Task: estimate the transition-state theory on r2SCAN+rVV10 result for dicarbonyl(cyclopentadienyl)(ethyl)ruthenium adsorbed on a full inhibitor layer of acetic acid (bound by AcOH → C2H3O2* + ½ H2; 5.6 per nm²), less one molecule per cell, on bare TiN(100) slab (A = 1.78 nm² per cell) (remark: not checked against measurements; with estimated vibrations).
Answer: Arrhenius activation energy E_a,des for desorption of the intact molecule, T = 250 °C 1.13 eV, log10(A_des / s⁻¹) for molecular desorption at 250 °C 17.9, lg(k_des/s⁻¹), molecular desorption, T = 150 °C 4.5, lg(k_des/s⁻¹), molecular desorption, T = 250 °C 7.1 and lg(k_des/s⁻¹), molecular desorption, T = 350 °C 8.8